Simulation summary

Formula, Symmetry, System, Functional, Result
TiNi₃Ge₂, "P6₃/mmc, no. 194", "Mn replacing Ti (MnTi), site fraction 1/6", hybrid DFT (HSE06), density of states within about 0.4 eV of the Fermi energy 0.296 states/eV per atom; spin polarization around the Fermi energy 9.35 %; total magnetization of the cell 16.84 Bohr magnetons; highest spin moment of any atom 4.253 Bohr magnetons
orthorhombic W₂C, -, "Si replacing C (SiC), site fraction 1/8", SCAN+rVV10, density of states within about 0.4 eV of the Fermi energy 0.470 states/eV per atom
Ni₁₂AlAgCu₂, "P-1, no. 2", -, N12, density of states within about 0.4 eV of the Fermi energy 1.327 states/eV per atom; spin polarization around the Fermi energy -33.60 %; highest spin moment of any atom 0.397 Bohr magnetons
Sn₄S₅Te₃, "P3m1, no. 156", -, mBEEF, density of states within about 0.4 eV of the Fermi energy 0.268 states/eV per atom
Ta₃NbC₂N₂, "P3m1, no. 156", "neutral missing N atom (VN) (next to 1 Nb and 3 Ta), periodic cell with 32 atoms", rSCAN, density of states within about 0.4 eV of the Fermi energy 0.446 states/eV per atom
NbCuIn₂, "P4/mmm, no. 123", "neutral missing Nb atom (VNb), periodic cell with 32 atoms", hybrid DFT (HSE06), density of states within about 0.4 eV of the Fermi energy 0.245 states/eV per atom
Au4In4Sn3Sb, P1, -, WC, density of states within about 0.4 eV of the Fermi energy 0.394 states/eV per atom
Sc₅CSe₄, "I4/m, no. 87", "Cl replacing Se (ClSe), site fraction 1/12", hybrid DFT (HSE06), density of states within about 0.4 eV of the Fermi energy 0.393 states/eV per atom
Hf3TaNi2, Fmm2, -, DFT-LDA, density of states within about 0.4 eV of the Fermi energy 1.017 states/eV per atom
Ta₄Al₅, "I4/mmm, no. 139", "Zn replacing Al (ZnAl) (next to 8 Al and 4 Ta), site fraction 1/15", hybrid DFT (HSE06), density of states within about 0.4 eV of the Fermi energy 0.291 states/eV per atom
TaSn₃S₈, "C2/m, no. 12", -, rVV10, density of states within about 0.4 eV of the Fermi energy 0.215 states/eV per atom; G_VRH 20.76 GPa; E_VRH 52.31 GPa; Poisson's ratio (Voigt–Reuss–Hill average) 0.260
Ca₂PdAu, "P4/mmm, no. 123", "neutral H interstitial (Hᵢ), periodic cell with 32 atoms", DFT (PBEsol), density of states within about 0.4 eV of the Fermi energy 0.461 states/eV per atom
Ga3N2As, P3m1, "neutral N vacancy (site 3 of 4), 36-atom cell", DFT-LDA, density of states within about 0.4 eV of the Fermi energy 0.164 states/eV per atom
HfTi₄W, "Cmmm, no. 65", -, r²SCAN-L, density of states within about 0.4 eV of the Fermi energy 1.404 states/eV per atom; ΔH_mix relative to Ti₅W (Cmmm) and Hf₅W (Cmmm) 0.395 meV/atom
Co₃Ga₃Ge, "R-3m, no. 166", "neutral Co-on-Ga antisite defect (CoGa), periodic cell with 28 atoms", DFT (r2SCAN), density of states within about 0.4 eV of the Fermi energy 0.441 states/eV per atom; spin polarization around the Fermi energy 1.44 %; total magnetization of the cell 9.082 Bohr magnetons; highest spin moment of any atom 2.010 Bohr magnetons
Ta3Pd7Au2, I4/mmm, -, r²SCAN+SOC, density of states within about 0.4 eV of the Fermi energy 0.456 states/eV per atom